Calculated properties

Calculations on Y replacing Ti (YTi) in ilmenite-type TiZnO₃ (space group R-3, No. 148) (1 of 8 replaced) with MACE-MPA-0 (machine-learned potential) yield an energy of substitution of 1.36 eV.
With WC, we obtain for Ir replacing Zn (IrZn) in spinel Ga₂ZnO₄ (space group Fd-3m, No. 227) (1 of 4 replaced) (remark: doubtful: it includes the strain energy of another functional's geometry) an energy of substitution of 6.34 eV.
With r²SCAN+SOC, we obtain for Al replacing Zn (AlZn) (next to 10 Zn) in Zn₁₁HfMg (space group P-1, No. 2) (1 of 22 replaced) (remark: doubtful: it includes the strain energy of another functional's geometry) an energy of substitution of 0.15 eV.
With optB86b-vdW, we obtain for Hg replacing Zn (Hg(Zn)) (next to 12 Zn) in Zn₇V (space group Fm-3m, No. 225) (1 of 28 replaced) (remark: doubtful: it includes the strain energy of another functional's geometry) an energy of substitution of 0.60 eV.
Calculations on Cl replacing Te (ClTe) in BeTe (space group F-43m, No. 216) (1 of 27 replaced) with LDA (remark: doubtful: it includes the strain energy of another functional's geometry) yield an energy of substitution of 0.87 eV.
With r²SCAN+rVV10, we obtain for As substituting for O (site 3 of 3) in Ba2LaRuO6 (space group P-1) (1 in 18) (remark: not the ground state) an energy of substitution of 5.70 eV.
Calculations on Ag replacing Ru (AgRu) in In₂RuMg (space group Cmcm, No. 63) (1 of 6 replaced) with r²SCAN yield an energy of substitution of 0.06 eV.
With vdW-DF2, we obtain for W replacing Ta (WTa) in In₂TaTi₃C₂ (space group P3m1, No. 156) (1 of 4 replaced) (remark: doubtful: it includes the strain energy of another functional's geometry) an energy of substitution of 0.90 eV.
With HSE06, we obtain for Pd replacing Rh (PdRh) in In₉Rh₂Ba (space group P6/mmm, No. 191) (1 of 4 replaced) an energy of substitution of 0.51 eV.
With mBEEF, we obtain for Hf replacing Sc (HfSc) in In₄Sc₄Y₅ (space group P-1, No. 2) (1 of 8 replaced) (remark: doubtful: it includes the strain energy of another functional's geometry) an energy of substitution of 0.52 eV.
Calculations on Ga replacing Sn (GaSn) in Sn₃HfS₇Se (space group R3m, No. 160) (1 of 12 replaced) with r²SCAN yield an energy of substitution of 0.87 eV.
Calculations on Au substituting for In (site 2 of 2) in In3Te4 (space group R-3m) (1 in 12) with r²SCAN+D3(BJ) yield an energy of substitution of 1.37 eV.
With HSE06, we obtain for Pt replacing Au (PtAu) (11-fold site) in Ag₇Au₄ (space group P-6m2, No. 187) (1 of 16 replaced) an energy of substitution of 0.02 eV.
With HSE06, we obtain for Co substituting for Ni in ScNi2Al (space group Fm-3m) (1 in 16) an energy of substitution of 0.85 eV.
With MACE-MPA-0 (machine-learned potential), we obtain for Pd substituting for Ni (9-fold site) in Hf2TiPt2Ni2As4 (space group Pm) (1 in 6) an energy of substitution of 0.13 eV.
Calculations on Sb replacing Nb (SbNb) in A15 Nb₃Ge (space group Pm-3n, No. 223) (1 of 24 replaced) with SCAN+rVV10 (remark: doubtful: it includes the strain energy of another functional's geometry) yield an energy of substitution of 0.35 eV.
With LDA, we obtain for Au replacing Ti (AuTi) in TiS₂ (space group I4₁/amd, No. 141) (1 of 8 replaced) (remark: doubtful: it includes the strain energy of another functional's geometry) an energy of substitution of 5.37 eV.
With GGA-PBEsol, we obtain for Pd substituting for Cu (site 2 of 2) in Cu2ZnGeTe4 (space group I-4) (1 in 8) an energy of substitution of 0.01 eV.
Calculations on In replacing Sn (InSn) in Cr3Si-type SnMo₃ (1 of 8 replaced) with r²SCAN yield an energy of substitution of 0.24 eV.
With r²SCAN, we obtain for S substituting for Se in La3BiSe2 (space group P-3m1) (1 in 8) an energy of substitution of -0.27 eV.
Calculations on Cd replacing In (CdIn) in AlInCu₂Se₄ (space group I-42m, No. 121) (1 of 4 replaced) with r²SCAN yield an energy of substitution of 0.31 eV.
Calculations on Pt replacing Al (PtAl) in L21 AlRu₂Nb (1 of 8 replaced) with MACE-MPA-0 (machine-learned potential) yield an energy of substitution of 2.27 eV.
With HSE06, we obtain for Gd replacing Ba (GdBa) (site 1 of 2) in TiBaO₃ (space group C222₁, No. 20) (1 of 6 replaced) an energy of substitution of 0.38 eV.
With r²SCAN, we obtain for Fe replacing vanadium (Fe(V)) in corundum-type V₂O₃ (1 of 16 replaced) an energy of substitution of 2.66 eV.